Simulation summary

formula  symmetry  case  lab value  theory  remark  result
Y6GaBi2  P-62m  neutral Ga interstitial, 27-atom cell  -  DFT-HSE06  -  density of states within about 0.4 eV of the Fermi energy 0.791 states/eV per atom
Au₃CsS₂  P3̄m1, No. 164  neutral Cs vacancy, 36-atom host supercell, chemical potentials taken from the elemental phases  -  MACE-MPA-0 (machine-learned potential)  -  formation enthalpy 3.0 eV
Co2BiO6  P-31m  -  -  PET-OMat-S (machine-learned potential)  without LO-TO splitting  highest Γ-point phonon frequency 596 1/cm
MoV₃  Fm3̄m, No. 225  substitutional W on the Mo site, substituted fraction x = 1/8  -  DFT-HSE06  -  energy of substitution 0.1 eV
HgCsFCl₂  P2₁/m, No. 11  substitutional O on the F site, substituted fraction x = 1/6  -  DFT-PBEsol  -  net μ_spin per cell 1 μB
ordered Zn₀.₂Cd₀.₈Se  I4̄, No. 82  -  -  DFT (LDA)  -  calculated band gap 0.5 eV
Ir₄TaCa₂Si₃  P4̄m2, No. 115  neutral Si vacancy (4-fold site), calculated in a cell of 30 atoms  -  TM  -  density of states within about 0.4 eV of the Fermi energy 0.439 states/eV per atom
K2HgCl4  C2/m  (010) surface, 4.2 Å film  -  TASK  -  valence band maximum below the vacuum level 7.4 eV
Fe₃Te₈  R3̄, No. 148  substitutional Ni on the Fe site, substituted fraction x = 1/9  -  DFT-r2SCAN  doubtful  spin polarisation in the vicinity of the Fermi level 13.89 %
RuSr₃NaO₆  R3̄c, No. 167  -  -  DFT-HSE06  not the ground state  calculated largest gap near EF 2.466 eV; calculated HOMO-LUMO gap 2.466 eV; maximum spin magnetic moment on a single atom 1.866 μB
thortveitite-type Sc₂Ge₂O₇  -  substitutional W on the Sc site, substituted fraction x = 1/8  -  r²SCAN+rVV10  -  calculated largest gap near EF 3.366 eV; calculated HOMO-LUMO gap 1.314 eV
IrB  P4/nmm, No. 129  (100) surface plane, film thickness 8.5 Å  -  r²SCAN+SOC  -  surface energy γ 2.4 J/m^2
Cu₂Nb  P6/mmm, No. 191  (101̄0) surface plane, film thickness 11.0 Å  -  WC  -  WF 5.0 eV
Cr₂As  P4/nmm, No. 129  -  -  PBEsol+DMFT  -  maximum dynamically screened moment of a d shell in the paramagnetic state 1.224 μB; largest instantaneous d-shell magnetic moment 2.377 μB; QP mass enhancement 2.228
NiFe₂B  Pnma, No. 62  (010) surface plane, film thickness 9.8 Å  -  DFT-r2SCAN  -  net spin moment 1.3 μB per atom
Se  Pm3̄m, No. 221  (111) surface plane, film thickness 9.7 Å  Se (P3121): mean surface energy 0.291 J/m² (sessile drop)  DFT-PBEsol  -  surface energy γ 0.3 J/m^2
K2NiF4-type Ca2SiO4  I4/mmm  Pd substituting for Si, 1 in 5  -  r²SCAN+SOC  doubtful: it includes the strain energy of another functional's geometry  energy of substitution 8.3 eV
alpha-UNa₂O₄  -  (100) surface plane, film thickness 14.2 Å  -  DFT-r2SCAN  -  surface energy γ 0.6 J/m^2
ZrHfSe₂Te₂  P3m1, No. 156  substitutional Sc on the Zr site (site 1 of 2), substituted fraction x = 1/6  -  HSE06+D3(BJ)  -  density of states within about 0.4 eV of the Fermi energy 0.136 states/eV per atom
D019 Al₃Y  P6₃/mmc, No. 194  substitutional Ga on the Al site, substituted fraction x = 1/18  -  DFT-r2SCAN  -  energy of substitution -0.2 eV
Ag₅Pt₇  Cm, No. 8  substitutional Zn on the Pt site (site 5 of 7), substituted fraction x = 1/21  -  DFT-r2SCAN  -  density of states within about 0.4 eV of the Fermi energy 0.740 states/eV per atom
ScMg₄Ca₃  P4/mmm, No. 123  (110) surface plane, film thickness 8.0 Å  -  MS-B86bl  -  density of states within about 0.2 eV of the Fermi energy 1.068 states/eV per atom
anti-PbCl2-type Rb₂Te  -  (110) surface plane, film thickness 9.4 Å  Rb2Te (phase not stated): ionisation energy 3.7 eV (photoemission threshold)  BEEF-vdW  -  valence band maximum below the vacuum level 3.4 eV
Zr2Ir3In2  R-3m  -  -  DFT-PBEsol  -  density of states within about 0.4 eV of the Fermi energy 0.345 states/eV per atom; shear modulus (VRH average) 53.94 GPa; Young's modulus (Voigt–Reuss–Hill average) 145.9 GPa; C11 256.4 GPa; C12 130.7 GPa; C13 119.7 GPa